First-principles data

Calculations on the etch step (*O)3SiH + HCl(g) → (*O)3SiCl + H2(g) (HCl replacing H) on single-silanol-terminated (101) surface of α-cristobalite SiO2 with a hydroxyl density of 4.9 nm⁻² (1.63 nm² surface cell) with RPBE//r2SCAN+rVV10 (remark: r2SCAN+rVV10 missed its lab check on barriers) yield a reaction barrier measured from the adsorbed initial state of 1.92 eV, a transition-state energy relative to the separated reactants of 1.75 eV and a reverse activation barrier with respect to the adsorbed final state of 2.39 eV.